Calculated properties

- wurtzite AlN (P63mc), B on Al's site next to interstitial N, charge +1, spin 1, about Cs symmetry, nucleus: N with 1 N at 1.27 Å and 2 Al at 1.89 Å, part of the defect, 1.27 Å from the atom with the most spin: PBEsol on HSE06 geometries (remark: the ground state is unsure) isotropic ¹⁴N hyperfine coupling a 4.16 MHz, axial ¹⁴N hyperfine coupling b (A∥ = a + 2b) 9.36 MHz, quadrupole coupling eQVzz/h of ¹⁴N -1.42 MHz, net spin on the atom (in its Voronoi cell) 0.679 electrons